Calculated properties

Ag1 Cu2 Sb1 Te4 [I-42m], in the AgCu2AsTe4 lattice by SCAN+rVV10 → DOS near E_F (about ±0.2 eV) 0.146 states/eV per atom
Cu3 Ir1 [Pmm2] by GGA-PBEsol → DOS near E_F (about ±0.2 eV) 0.699 states/eV per atom, G_Hill 58.23 GPa, aggregate Young's modulus Y (VRH) 160.1 GPa, free-carrier plasma energy averaged over all directions 5.537 eV, ρ × λ (directional average) 7.928 10⁻¹⁶ Ω m², ν_H 0.375
Mg1 Pd1 Pt1 Sn1 [F-43m] by r²SCAN → DOS near E_F (about ±0.2 eV) 0.338 states/eV per atom, ⟨v_F⟩ 9.951 10⁵ m/s, free-carrier plasma energy averaged over all directions 7.355 eV, ρ × λ (directional average) 9.309 10⁻¹⁶ Ω m²
RhCu2Al2 [Cm] by r²SCAN → DOS near E_F (about ±0.2 eV) 0.305 states/eV per atom, free-carrier plasma energy averaged over all directions 5.171 eV, ρ × λ (directional average) 12.54 10⁻¹⁶ Ω m²
Fe1 Si1 [Pm-3m] by MS-B86bl → DOS near E_F (about ±0.2 eV) 0.160 states/eV per atom
Cr2Tl [I4/mmm] by optB86b-vdW → DOS near E_F (about ±0.2 eV) 0.935 states/eV per atom, ⟨v_F⟩ 2.973 10⁵ m/s
Cu2 Fe1 Pd1 [P4mm], uniaxial strain ε = +2% along [100] by PBEsol+SOC → DOS near E_F (about ±0.2 eV) 0.648 states/eV per atom, largest local spin magnetic moment μ_spin 2.807 μ_B, magnitude of the largest atomic orbital magnetic moment 0.079 μ_B
rhombohedral perovskite LaCuO3 by LDA → DOS near E_F (about ±0.2 eV) 0.280 states/eV per atom
Mg2 Pd3 Sc1 [P4/mmm] by BEEF-vdW → DOS near E_F (about ±0.2 eV) 0.464 states/eV per atom
Al2Ir [Pmmm] by LDA → DOS near E_F (about ±0.2 eV) 0.310 states/eV per atom
Mo3Ir [Pm-3n], +2% uniaxial strain along [111] by GGA-PBEsol → DOS near E_F (about ±0.2 eV) 1.125 states/eV per atom, E_strained − E_unstrained 4.876 meV atom⁻¹, uniaxial stress σ (positive in tension) 4.989 GPa
Os2 S5 [C2/m] by optB86b-vdW (remark: doubtful) → DOS near E_F (about ±0.2 eV) 0.384 states/eV per atom
Ni5 Ti1 [Cmmm] by SOGGA → DOS near E_F (about ±0.2 eV) 1.035 states/eV per atom, G_Hill 97.52 GPa, aggregate Young's modulus Y (VRH) 255.4 GPa, ν_H 0.309, longitudinal sound velocity v_l (polycrystalline) 6.377 km/s, speed of sound (shear waves, polycrystal) 3.349 km/s
O2 Pb1 [C2/m] by rev-vdW-DF2 → DOS near E_F (about ±0.2 eV) 0.126 states/eV per atom
InSnSb [P3m1], +1.5% uniaxial strain along [0001] by GGA-PBEsol → DOS near E_F (about ±0.2 eV) 0.394 states/eV per atom, ⟨v_F⟩ 9.101 10⁵ m/s
Sn3Ge4C [P3m1], +2% uniaxial strain along [0001] by PBEsol+D3(BJ) (remark: doubtful) → DOS near E_F (about ±0.2 eV) 0.142 states/eV per atom
Ge1 V5 [Cmmm] by r²SCAN → DOS near E_F (about ±0.2 eV) 0.821 states/eV per atom
Se2 Ti1 [P6_3mc], -0.8% equibiaxial strain in (0001) by rVV10 → DOS near E_F (about ±0.2 eV) 0.351 states/eV per atom, E_strained − E_unstrained 1.272 meV atom⁻¹, mean in-plane stress σ_∥ (positive = tensile) -0.973 GPa
MgAgAs [P4/nmm], on the lattice of MgAgSb by r²SCAN → DOS near E_F (about ±0.2 eV) 0.067 states/eV per atom
As1 Bi3 Nb3 Ta1 [Pmm2] by OFR2 → DOS near E_F (about ±0.2 eV) 0.273 states/eV per atom
V2S3 [R-3c] by GGA-PBEsol → DOS near E_F (about ±0.2 eV) 0.495 states/eV per atom
Pt1 Te1 [P4_2/mmc] by LDA → DOS near E_F (about ±0.2 eV) 0.119 states/eV per atom
As1 Ta1 Y1 [I4/mmm], +1.5% equibiaxial strain in (001) by HSE (remark: doubtful: the k-mesh, or the interpolation on it, may be too coarse) → DOS near E_F (about ±0.2 eV) 0.513 states/eV per atom
tetragonal YC2 [I4/mmm], +2% (001) biaxial strain, out-of-plane dimension fixed by HSE → DOS near E_F (about ±0.2 eV) 0.229 states/eV per atom, ⟨v_F⟩ 10.44 10⁵ m/s, E_strained − E_unstrained 8.512 meV atom⁻¹, mean in-plane stress σ_∥ (positive = tensile) 4.736 GPa
As1 Bi1 Mo1 [Cmc2_1] by LDA → DOS near E_F (about ±0.2 eV) 0.587 states/eV per atom
Hf3TaC4 [Cmmm] by LDA → DOS near E_F (about ±0.2 eV) 0.195 states/eV per atom
C1 Cd1 Y3 [Pm-3m] by HSE → DOS near E_F (about ±0.2 eV) 1.097 states/eV per atom
Ba1 Cu2 P2 [I4/mmm] by r²SCAN → DOS near E_F (about ±0.2 eV) 0.495 states/eV per atom, free-carrier plasma energy averaged over all directions 4.549 eV, basal-plane Drude plasma energy ħω_p 4.945 eV, ħω_p,c 3.627 eV, ρ × λ (directional average) 13.43 10⁻¹⁶ Ω m², ρ_0λ within the basal plane 11.29 10⁻¹⁶ Ω m²
Ba1 Ge1 N2 [P4/nmm] by HISS → DOS near E_F (about ±0.2 eV) 0.071 states/eV per atom
Ca2Ag3 [Immm] by r2SCAN+rVV10 → DOS near E_F (about ±0.2 eV) 0.456 states/eV per atom
HfTiMnPd [P4mm] by HSE → DOS near E_F (about ±0.2 eV) 0.505 states/eV per atom, ⟨v_F⟩ 4.593 10⁵ m/s, G_Hill 71.37 GPa, aggregate Young's modulus Y (VRH) 188.2 GPa, elastic stiffness c11 285.0 GPa, elastic stiffness c12 94.20 GPa
Ru3 Ta1 [Pm-3m] by GGA-PBEsol → DOS near E_F (about ±0.2 eV) 1.094 states/eV per atom, ⟨v_F⟩ 4.905 10⁵ m/s, free-carrier plasma energy averaged over all directions 7.977 eV, ρ × λ (directional average) 4.835 10⁻¹⁶ Ω m²